Simulation summary

[r²SCAN+SOC] Rh4PtGa5 (space group P4/mmm, tetragonal), neutral C interstitial defect, 40-site supercell: DOS near EF (about ±0.4 eV) = 0.321 states/eV per atom
[HSE06+D3] HfSn3S4Se4 (space group Cm, monoclinic), two-dimensional crystal, 2-layer: cleavage energy Ecl = 0.2 J/m^2
[r2SCAN] SrLaAg10 (space group Pmmm, orthorhombic), Zn substituting for Ag (site 2 of 5), substituted fraction x = 1/20: a-axis length = 4.608 angstrom, b lattice parameter = 5.703 angstrom, unit cell dimension c = 9.704 angstrom, mean dopant–neighbour distance over the 8 closest atoms = 2.774 angstrom, per-atom volume change ΔV/V0 = -0.786 %
[r2SCAN] ScPdAu4 (space group C2/m), (010) surface, 12.9 Å film: calculated band-gap energy = 0.0 eV
[PBEsol] TiAgIn, (11-20) film, about 9 Å thick, with Hg for the outermost Ag: DOS near EF (about ±0.2 eV) = 0.923 states/eV per atom
[PET-MAD-S 1.6 (machine-learned potential)] Mg4PtSi2 (space group R-3m, rhombohedral): formation energy per atom = -0.4 eV/atom
[PBEsol] Mg3Cd2HgS6 (space group Cm, monoclinic), neutral Mg vacancy (site 1 of 3), 36-site supercell (remark: doubtful: the moment doesn't fit the electron count, so bands are partly filled on this k-mesh): net spin magnetic moment per cell = 1.599 μB, highest spin moment of any atom = 0.199 μB
[PBEsol] Fr3FeF6 (space group Fm-3m, cubic), (110) face, thickness t = 13.5 Å: E_vac − E_CBM = 3.4 eV
[r²SCAN+D3(BJ)-ATM] Sr5Si4 (space group C2/m, monoclinic): DOS near EF (about ±0.2 eV) = 0.324 states/eV per atom
[PBEsol] CrNi2 (space group I4/mmm, tetragonal): atomic volume = 11 A^3/atom
[WC] Ti6Co2NiPd3 (space group Cmmm, orthorhombic) (remark: doubtful: it includes the strain energy of another functional's geometry): ΔE_mix vs. P4/mmm Ti2CoPd and P4/mmm Ti2NiPd = 1.103 meV/atom
[PET-OMat-S (machine-learned potential)] TiCoGe (space group Pnma, orthorhombic): incompressibility = 156 GPa